First-principles data

We ran DFT (r2SCAN) on LaScHfO5 (space group Pnma) and found that its calculated bandgap is 4.32 eV.
When CaMg5Bi3 (space group C2/c) is calculated with DFT (r2SCAN), the calculated bandgap is 0.00 eV.
When AgZn2(PO4)2 (space group I4cm) is calculated with DFT (r2SCAN), the calculated bandgap is 0.71 eV.
When LiCa3OsO6 (space group R-3c) is calculated with hybrid DFT (HSE06), the calculated bandgap is 2.71 eV.
We ran DFT (r2SCAN) on K2Ni2(PO4)3 (space group P212121) and found that its calculated bandgap is 0.57 eV.
We ran TASK on Ca2SnS4 (space group Cmmm) and found that its calculated bandgap is 2.10 eV. Experiment gives Ca2SnS4 (orthorhombic) a band gap of 2.32 eV.
When BiSnF5 (space group C2) is calculated with r2SCAN+rVV10, the calculated bandgap is 3.25 eV.
We ran DFT (r2SCAN) on FeGa2Ge (space group P42/mnm) and found that its calculated bandgap is 0.00 eV.